At the r2SCAN level, orthorhombic Zn$_{5}$Au$_{2}$Ba [Immm, no. 71] shows a L* (CIELAB colour) of 88, a CIE 1976 a* coordinate of -1, a colour coordinate b* of 1 and a CIELAB chroma C* of 2.

According to r2SCAN, Mg14AgIn [P4/mmm] has an unscreened free-electron (Drude) plasma energy of 6.73 eV, a lowest bare plasma energy over all polarisations of 6.61 eV, a lowest plasmon excitation energy of 10.91 eV, a −Re(ε)/Im(ε) at a wavelength of 633 nm of 3.0, a solar energy absorption of an opaque layer of 11 % and a T$_{lum}$ (film thickness 10 nm) of 24 %.

At the r2SCAN level, orthorhombic AlGa$_{2}$AuLa [Imm2, no. 44] shows a Drude plasma frequency of 4.12 eV, a r.m.s. Fermi speed of 7.50 ×10⁵ m/s, a ρλ of 22.8 ×10⁻¹⁶ Ω m², a lowest plasma frequency ω$_{p}$ of 3.75 eV, a ħω_p (max) of 4.43 eV and a ρ × λ (best axis) of 20.1 ×10⁻¹⁶ Ω m².

According to r2SCAN, tetragonal PdBaN [P4$_{2}$/mmc, no. 131] has a Drude plasma frequency of 3.80 eV, a r.m.s. Fermi speed of 5.33 ×10⁵ m/s, a ρλ of 18.3 ×10⁻¹⁶ Ω m², a lowest plasma frequency ω$_{p}$ of 0.92 eV, a ħω_p (max) of 4.61 eV and a ρ × λ (best axis) of 12.4 ×10⁻¹⁶ Ω m².